{"compound": "H_i in a-In-Sn-Zn-O (In:Sn:Zn = 1:1:1)", "system": "charge state -1, H forms a hydroxyl on an O with two In neighbours (2.05, 2.09 Å), nearest other O 1.6 Å from H", "method": "DFT-r2SCAN", "remark": "a learned potential made the glass; this method's wavenumbers just missed their lab check", "O-H stretching mode frequency (harmonic) [cm⁻¹]": 2910, "O–H bond distance [Å]": 1.003, "Bader charge of the hydrogen atom [e]": 0.63}
{"compound": "splitting of surface-bound HI into hydrogen and iodine adatoms on the (111) face of iridium already carrying 2.9 PF3 per square nanometer", "system": "surface cell area 1.03 nm²", "method": "rev-vdW-DF2", "remark": "not checked against measurements", "reaction energy with each species adsorbed separately [eV]": -1.64}
{"compound": "zinc-blende InP", "space_group": "F-43m", "system": "W on In's site, neutral, 1 unpaired electron", "method": "DFT-HSE06", "remark": "from a small supercell, whose images affect the defect strongly", "on-site force constant of W along the softest direction [eV/Å²]": 18.6, "on-site IFC of W (intermediate axis) [eV/Å²]": 19.3, "on-site IFC of W (stiffest axis) [eV/Å²]": 19.3}
{"compound": "atomic I adsorbed on Ru(0001) precovered with 1.3 dmbd per nm²", "system": "1.59 nm² cell, dmbd: 2,3-dimethylbutadiene", "method": "rev-vdW-DF2", "d(I_ads–Ru_surf), shortest [Å]": 2.70}
{"compound": "the reaction Rh(hfac)(CO)2* + O* → Rh(CF3C(O)CC(CF3)O)(CO)2* + OH* on Rh(111) precovered with 7.6 O per nm²", "system": "1.57 nm² cell, hfac: hexafluoroacetylacetonate", "method": "rev-vdW-DF2", "remark": "the layer has a lower arrangement that the search missed; the barrier may be too high, as the path starts above the reactants' lowest state; the layer rearranges into a higher form than its reference, and a lower one may exist; the search may have missed a lower arrangement of the layer", "C-H bond length in the transition state (breaking bond) [Å]": 1.48, "forming H-O bond distance at the TS [Å]": 1.17, "ν_imag of the transition state (magnitude, slab frozen) [cm⁻¹]": 1336, "net Bader charge on the adsorbate in the activated complex [e]": -0.95, "ZPE(TS) − ZPE(reactant state) [eV]": -0.21}
{"compound": "CHC* → C2* + H* step on the (101) face of Al/Cu-terminated θ-CuAl2", "method": "rev-vdW-DF2", "remark": "this method missed its lab check; the surface itself rearranges", "intrinsic activation energy of the surface step, from the adsorbed reactant [eV]": 1.42}
{"compound": "alpha-Al2O3", "system": "phosphorus interstitial (P_{i}), charge state -1", "method": "HSE06 (partly with r2SCAN force constants) + T-matrix", "remark": "not checked against measurements; the defect's scattering is probably a little low; a charged defect's resonance can depend on the cell's size", "lowest resonance frequency of phonon scattering from scattering phase shifts, sharp and broad resonances alike [THz]": 4.0}
{"compound": "silicon (111) surface, fully hydrogen-terminated with one H per top Si atom, after adsorbing 1.7 HCl per nm²", "system": "1.15 nm² surface cell", "method": "RPBE//r2SCAN+rVV10", "remark": "a rebuilt layer, which a real surface needn't reach; r2SCAN+rVV10 missed its lab check on level shifts", "vacuum-level shift ΔE_vac from the unmodified surface, with the slab-interior potential as reference [eV]": 0.27}
{"compound": "an O vacancy near the interface of amorphous Al2O3 on ZnO(11-20)", "system": "0.5 Å into the ZnO from interface 1, at a site bonded to 1 Al + 3 Zn", "method": "DFT-HSE06", "remark": "one site in one model", "M_tot (spin) for charge state +2 [Bohr magnetons]": 0.00, "closest Al···Zn approach across the vacancy at charge state +2 [Å]": 3.45}
{"compound": "initial TS of Si–Ge bond oxidation in Si(OH)2F–GeH3 (SiGe cluster model) by HO2⁻ in aqueous solution", "system": "3 further explicit waters, etchant at 1 mol/L, multistep oxidation; at this point: Si-O forms", "method": "B3LYP-D4/C-PCM", "remark": "the vibrations don't confirm a saddle", "distance between the central Si and the leaving Ge [Å]": 2.379, "length of the forming Si–O bond [Å]": 3.115, "bond angle between the attacking and departing groups [degrees]": 72}
{"compound": "clean NiSi(010) slab (Miller indices referred to the Pnma cell with b shortest)", "system": "C atom (in C6H7; bonded to 3 H and C) of reacted Pt(MeCp)Me3 (split into C2H6Pt (on Ni and Si), C6H7 (on Ni and Si) and CH3 (on Si)), adsorbate coverage of 0.89 per nm²", "method": "PBEsol ΔSCF on r2SCAN+rVV10 geometries", "remark": "its lab check passed, but had no case like this; the thin slab distorts; the surface is metastable, as it has a lower form; other products may be lower", "C 1s core-level binding energy relative to EF (calibrated against one experimental peak) [eV]": 284.90}
{"compound": "a-In–Ga–Zn–O with cation ratio In:Ga:Zn = 2:1:3", "system": "Ga atom (bonded to 5 O; 3.07 Å from the defect) at an O vacancy (charge +2; the missing O was bonded to 3 In and 1 Ga; nearest metals In at 2.2 Å, In at 2.3 Å, In at 2.5 Å, Ga at 2.6 Å and Ga at 3.1 Å)", "method": "LAK on r2SCAN geometries", "remark": "such values missed their lab check; a learned potential made the glass", "⁷¹Ga quadrupolar coupling constant C_Q [MHz]": 6.4}
{"compound": "the gas-phase silylation Ta((CH3)3CN)(N(CH3)2)3 + SiH2Cl2 → Ta((CH3)3CN)(N(CH3)2)2(SiHCl2) + HN(CH3)2", "method": "ωB97M-V//ωB97X-D3(BJ)", "remark": "not checked against measurements", "Δ‡H at 298 K (singlet PES, referenced to separated reactants) [kJ mol⁻¹]": 88.2}
{"compound": "amorphous HfO2 with a surface OH density of 6.7 nm⁻²", "system": "band of the bend of OH bonded to two Hf (the 4th highest in wavenumber of 5 such; one mode per cell) at the reacting site before the step O-H* + MoO2Cl2 → O-MoO2Cl* + HCl, cell area 1.2 nm²", "method": "r2SCAN+rVV10", "remark": "not checked against measurements; one small patch, and a learned potential made the glass", "IIR per cell (E ⊥ surface) [km/mol]": 34}
{"compound": "hexagonal TaB2 (tantalum boride)", "space_group": "P6/mmm, hexagonal", "system": "nickel interstitial (Ni_{i})", "method": "optB86b-vdW on r2SCAN geometries", "remark": "not checked against measurements; it pushes an atom of B off its site", "dissolution energy of Ni, referenced to bulk Ni [eV]": 4.12}
{"compound": "Cl-doped amorphous Ga-Zn-O (one Cl_O, Ga:Zn = 2:1)", "system": "at the oxygen site bound to gallium at 1.83 and 1.84 Å and to zinc at 2.02 Å before defect formation", "method": "DD-PBE0", "remark": "a learned potential made the glass; not checked against measurements; one site in one model; includes a lasting rearrangement of the glass", "reaction energy for filling the oxygen vacancy with ½Cl2 (charge state 0 → +1, Fermi level at the CBM, negative if favorable) [eV]": -1.21, "reaction energy for filling the oxygen vacancy with ½Cl2 (charge state +2 → +1, Fermi level at the CBM, negative if favorable) [eV]": -3.75}